Computed values

Pd2AgSe4 in Fd-3m, v(Se)^0 center, 56-atom cell, chemical potentials of the pure elements | SCAN+rVV10 (remark: doubtful: it includes the strain energy of another functional's geometry) | ΔEf 1.43 eV